Simulation summary

Pb<sub>3</sub>SnSe<sub>4</sub> (C2/m, #12), 2 GPa by MS0 (remark: doubtful: the gap is so narrow that the bands may be crossed or inverted) -> calculated band gap 0.04 eV